First-principles data

Crystal; Case; Method; Remark; Log10 of the rate constant of crossing the barrier in s⁻¹ (from the adsorbed state, 800 °C); Log10 of the rate constant of crossing the barrier in s⁻¹ (from the adsorbed state, 1000 °C)
H/Si(001)-(2×1) with unrebonded SB-type steps; "reaction SnCl4(g) + H* → SnCl3* + HCl(g) (exchange with a surface group; the two bonds swap partners) at a surface Si atom at a step's edge, cell cross-section 4.73 nm² parallel to the surface"; transition-state theory on HSE06-D3(BJ)//r²SCAN+rVV10 with a ωB97M-V cluster correction; not checked against measurements; 4.1; 5.6